Simulation summary

* substrate-free film of 4 cation layers cut parallel to (110) from crystalline TiO₂ of the α-PbO₂ structure type (Pbcn), Miller indices referred to a 4.5 × 5.5 × 4.9 Å cell, clean surface: LDA on r²SCAN+rVV10 geometries (remark: not checked against measurements; these methods wrongly put other TiO2 phases below rutile) energy relative to the bulk rutile (P42/mnm) phase 294.5 meV per cation, energy of the crystal that it was cut from relative to the bulk rutile (P42/mnm) phase -28.2 meV per cation